orthorhombic ordered Hf0.5Zr0.5O2 (Pmma, no. 51), 2 + 2 superlattice by PBEsol -> mean separation ⟨d⟩ between hafnium and its 6 closest neighbors 2.073 angstrom
orthorhombic HfZrNb2N4 (Pmc21, no. 26), 2 + 2 superlattice by PBE -> mean separation ⟨d⟩ between hafnium and its 6 closest neighbors 2.269 angstrom